* Nb2Ir2SiGe in P-6m2: PBEsol mean atomic volume 14.9 Å3/atom
* Pb2SSe2Sn2Te in Cm, #8, (2,2) superlattice: r2SCAN+rVV10 directional harmonic mean hole mass ⟨1/mh*⟩⁻¹ 0.212 m_e
* S2Se2SnZr in Cc, #9: PBEsol unit-cell parameter a 10.40 Å, cell parameter along the b axis 10.83 Å, lattice parameter c 7.339 Å, mass density 4.894 g/cc, mean NN distance 2.565 Å, β angle of the conventional unit cell 134.8 degrees
* Ag2BiSb in Pma2, #28, (2,2) superlattice: r2SCAN mass density 9.468 g/cc, mean NN distance 2.884 Å, unit-cell parameter a 5.868 Å, cell parameter along the b axis 7.679 Å, lattice parameter c 8.509 Å, avg. distance from Bi to its 12 NNs 3.427 Å
* AgCu2 in Cmcm, #63: PBEsol ΔEf 0.09 eV per atom
* IrMoPt5W in Amm2, #38, (1,1) superlattice: r2SCAN ΔEf -0.23 eV per atom
* AlCZr3 in Pm-3m, #221: LDA (remark: doubtful: it includes the strain energy of another functional's geometry) ΔEf -0.56 eV per atom
* AgAuGeTe4Zn in I-4, #82, (1,1) superlattice: r2SCAN mean atomic volume 30.2 Å3/atom
* TiVB2 in Pmc21, 1 + 1 superlattice: MACE-MPA-0 (machine-learned potential) Hill shear modulus 177.7 GPa, VRH-averaged elastic modulus E 428.7 GPa, largest normal-mode wavenumber at the simulation cell's Brillouin-zone center 654.5 cm-1, Poisson's ratio (Voigt–Reuss–Hill average) 0.206, longitudinal acoustic velocity (polycrystalline average) 9.677 km/s, transverse sound velocity vt of the polycrystalline aggregate 5.890 km/s
* GaO4P in I-4, #82: PBEsol ΔEf -2.21 eV per atom; vs lab value: GaO4P (trigonal, P3121): formation enthalpy -1413 kJ/mol
* AgAuO2 in P2/m, 1 + 1 superlattice: HSE06+D3(BJ) computed electronic band gap 0.52 eV
* GeHfSe8SiZr in I-4, #82, (1,1) superlattice: PBEsol near-Fermi-level density of states (DOS, window half-width ≈ 0.4 eV) 0.257 states/eV per atom